Simulation summary

Crystal; Case; Functional; Remark; Result
hydroxyl-terminated beta-Ga2O3 (010) surface carrying 5.8 OH/nm² at terminal sites and 5.8 OH/nm² at bridging sites; Mo atom (bonded to 6 F, and to O of the surface) of intact adsorbed MoF6, coverage = 0.73/nm2; HSE06 ΔSCF on r²SCAN+rVV10 geometries; "not checked against measurements; at best metastable, as a reacted form is lower; a bond of the surface opens; less sure, as electrons probably drifted into a level that the hole pulls down; less sure for a transition metal in a compound"; XPS chemical shift of Mo 3d5/2 vs. Mo bonded to 6 F in MoF6(g) -3.61 eV
HfO2 (amorphous, 6.7 surface F per nm²); Mo atom (bonded to 6 C) of intact adsorbed Mo(CO)6, coverage = 0.84/nm2; r²SCAN ΔSCF on r²SCAN+rVV10 geometries; "not checked against measurements; one small patch, and a learned potential made the glass; the surface is metastable, as it has a lower form; less sure for a transition metal in a compound"; "core-level Mo 3d5/2 binding-energy shift relative to Mo bonded to 6 C in gaseous hexacarbonylmolybdenum -0.05 eV; initial-state part of the Mo 3d5/2 shift (relative to Mo bonded to 6 C in gaseous hexacarbonylmolybdenum) 0.78 eV; final-state (screening) part of the Mo 3d5/2 shift (relative to Mo bonded to 6 C in gaseous hexacarbonylmolybdenum) -0.83 eV"